An N atom (in C4H12NSi; bonded to 2 C and Si, and to Si of the surface) of reacted SiMe2(NMe2)2 (split into C4H12NSi (on Ge and Si) and C2H6N (on Si)) on bare Si₀.₅Ge₀.₅(100) in the p(2×2) buckled-dimer reconstruction (at a coverage of 0.82/nm²) was studied in PBEsol ΔSCF on r2SCAN+rVV10 geometries (remark: not checked against measurements; one random arrangement of the alloy; other products may be lower), where its ΔBE(N 1s) relative to N bonded to 2 C and 1 Si in Me2Si(NMe2)2(g) equals 1.34 eV. Within r2SCAN ΔSCF on HSE06 geometries, an N atom (bonded to 2 Al at 1.90 to 1.92 Å and 2 Ga at 1.98 to 2.00 Å; 3.2 Å into the Al0.25Ga0.75N from the interface at the N face (000-1) of Al0.25Ga0.75N) in a stack of SiO₂ on polar Al₀.₂₅Ga₀.₇₅N surfaces (remark: atoms' shifts narrowly missed their lab check; one small model of the interface) is found to have a N 1s core-electron binding energy shift (ΔCEBE), with the Al₀.₂₅Ga₀.₇₅N interior average set to zero of 0.12 eV.